isolated slab with 8 metal-atom layers built from bulk P21/c HfO2 in the (110) orientation, HCl uptake: 3 per 38 Å² per face | r²SCAN+rVV10 (remark: not checked against measurements; some molecules are loosely bound and turn easily; sensitive to the arrangement of H) | mean nearest-neighbor cation–anion distance in cation layer 1 from the face with higher E_vac 2.202 Å | mean nearest-neighbor cation–anion distance in cation layer 2 from the face with higher E_vac 2.149 Å | mean nearest-neighbor cation–anion distance in cation layer 3 from the face with higher E_vac 2.128 Å | mean nearest-neighbor cation–anion distance in cation layer 4 from the face with higher E_vac 2.127 Å | mean nearest-neighbor cation–anion distance in cation layer 5 from the face with higher E_vac 2.126 Å | mean nearest-neighbor cation–anion distance in cation layer 6 from the face with higher E_vac 2.127 Å
free-standing (111) slab of nonpolar orthorhombic (Pbcn) Hf0.5Zr0.5O2 with 5 cation layers, indexed with a = 4.9 Å, b = 5.7 Å, c = 5.2 Å, alternating Hf/Zr planes, +1.5% in-plane biaxial strain, unpassivated | r²SCAN+rVV10 (remark: not checked against measurements) | mean nearest-neighbor cation–anion distance in cation layer 1 from the face with higher E_vac 2.054 Å | mean nearest-neighbor cation–anion distance in cation layer 2 from the face with higher E_vac 2.096 Å | mean nearest-neighbor cation–anion distance in cation layer 3 from the face with higher E_vac 2.095 Å | mean nearest-neighbor cation–anion distance in cation layer 4 from the face with higher E_vac 2.096 Å | mean nearest-neighbor cation–anion distance in cation layer 5 from the face with higher E_vac 2.057 Å
unsupported 6-cation-layer (100) slab cleaved from ferroelectric o-ZrO2 (Pca21), polar axis: c, surface substitution: O by NH, 1 per face, cell area: 26 Å² | r²SCAN+rVV10 (remark: not checked against measurements) | average nearest-neighbour bond length in cation plane 1 counted inwards from the surface (mean of upper and lower faces) 2.073 Å | average nearest-neighbour bond length in cation plane 2 counted inwards from the surface (mean of upper and lower faces) 2.122 Å | average nearest-neighbour bond length in cation plane 3 counted inwards from the surface (mean of upper and lower faces) 2.133 Å